Simulation summary

With r2SCAN on HSE06 geometries, we obtain for the complex formed by an Y substitutional on Hf and a Ta substitutional on Hf in ferroelectric orthorhombic hafnium dioxide (charge -1, spin 1/2, about C1 symmetry, nucleus: Hf with 7 O at 2.04 to 2.23 Å, 3.45 Å from the atom with the most spin) (remark: hardly checked against measurements for such a metal; the electron may be partly the host's own; the isotropic part lacks core polarization) an isotropic ¹⁷⁷Hf hyperfine coupling a of 15.5 MHz and an axial ¹⁷⁷Hf hyperfine coupling b (A∥ = a + 2b) of -0.36 MHz.